Crystal & Symmetry & Theory & Magnetic moment [Bohr magnetons per atom] \\
\hline
Ba$_{2}$AlSi$_{3}$ & #191 & r2SCAN & 0.00 \\
α-LiGaO$_{2}$ & - & PBE0 & 0.00 \\
Zn & #164 & r2SCAN & 0.00 \\
ThNI & #129 & r2SCAN+rVV10 & 0.00 \\